Formula	Symmetry	Case	Functional	E_vac − E_VBM [eV]	lab value
anatase TiO2	I41/amd	(110) surface, 9.3 Å film	PBEsol	6.7	TiO2 (anatase, I41/amd): ionisation energy 7.3 eV (valence band maximum relative to vacuum)